Computed values

Crystal  System  Method  Remark  N_contacts/A for Ga(film)–Si(electrode) [per nm²]  d_min(Ga_film–Si_electrode) [angstrom]  ⟨d⟩ of Ga(film)–Si(electrode) contacts [angstrom]  N_contacts/A for Ga(film)–Co(electrode) [per nm²]  d_min(Ga_film–Co_electrode) [angstrom]  ⟨d⟩ of Ga(film)–Co(electrode) contacts [angstrom]
CoSi2/GaN/CoSi2 stack in short circuit ((0001)-oriented wurtzite film, Si-terminated (111) electrodes)  8 cation planes thick, fluorite-type CoSi2 strained to fit the film, abrupt single-domain model, at the interface that the polarization points toward  r2SCAN+rVV10  not checked against measurements; an electrode reconstructed  8.6  2.45  2.48  2.9  2.56  2.56